DFT results

At the HSE06 on r2SCAN geometries level, Be-substituted InAs (F-43m, 3.12% Be occupancy on the In site, 5.6×10²⁰ cm⁻³) (periodically repeated neutral impurity, at the pure host's r2SCAN+rVV10 lattice constants, SOC not included) (remark: not checked against measurements) shows an E_VBM − EF of 0.186 eV and an EC − EF of 0.582 eV. According to r2SCAN on r2SCAN+rVV10 geometries, 2H-stacked MoS2 (P63/mmc) in which niobium substitutes for 4.17% of the molybdenum atoms (impurity density 7.7×10²⁰ cm⁻³) (layered bulk, neutral dopants in a periodic supercell, undoped r2SCAN+rVV10 lattice parameters, without SOC) (remark: not checked against measurements) has an E_VBM − EF of 0.358 eV and an EC − EF of 1.346 eV. According to r2SCAN meta-GGA, Si-substituted GaAs (F-43m, 1.56% Si occupancy on the As site, 3.4×10²⁰ cm⁻³) (periodic dopants in the neutral charge state, lattice vectors of the r2SCAN-relaxed undoped host, spin-orbit effects omitted) (remark: not checked against measurements) has a rigid-band EV − EF of the undoped host at the same hole density of 0.143 eV and a Fermi-level DOS of the undoped crystal in the rigid-band approximation (RBA) at the same hole density p of 3.7e+21 per eV per cm³. At the LAK on r2SCAN geometries level, F-43m InAs with [Cd_In] = 1.1×10²¹ cm⁻³ (6.25% of In sites) (periodically repeated neutral impurity, at the pure host's r2SCAN+rVV10 lattice constants, SOC not included) (remark: not checked against measurements) shows a Fermi energy below the valence band edge for jellium doping of the pure host to the same hole density of 0.271 eV. At the LAK on r2SCAN geometries level, Zn-substituted InAs (F-43m, 3.7% Zn occupancy on the In site, 6.6×10²⁰ cm⁻³) (periodically repeated neutral impurity, at the pure host's r2SCAN+rVV10 lattice constants, SOC not included) (remark: not checked against measurements) shows a rigid-band EV − EF of the undoped host at the same hole density of 0.196 eV and a Fermi-level DOS of the undoped crystal in the rigid-band approximation (RBA) at the same hole density p of 5.2e+21 per eV per cm³. At the TASK on r2SCAN geometries level, gallium-doped silicon (Fd-3m) with a substitutional dopant concentration of 2.3×10²⁰ cm⁻³ (0.463 at.%) (periodic dopants in the neutral charge state, lattice vectors of the r2SCAN-relaxed undoped host, spin-orbit effects omitted) (remark: not checked against measurements) shows an E_VBM − EF of 0.126 eV and an EC − EF of 1.112 eV. According to LAK on r2SCAN geometries, GaN (space group P63mc) with 1.39% Mg occupancy of the Ga sites (6.1×10²⁰ Mg atoms per cm³) (periodic dopants in the neutral charge state, lattice vectors of the r2SCAN-relaxed undoped host, spin-orbit effects omitted) (remark: not checked against measurements) has a Fermi energy below the valence band edge for jellium doping of the pure host to the same hole density of 0.103 eV. According to r2SCAN meta-GGA, Al-doped Si3Ge (P-4m2, 1.56% of Ge sites substituted, 1.9×10²⁰ cm⁻³) (chemically ordered alloy, periodic neutral impurities, r2SCAN lattice of the undoped host, spin-orbit coupling neglected) (remark: not checked against measurements) has an E_VBM − EF of 0.116 eV and an EC − EF of 0.647 eV.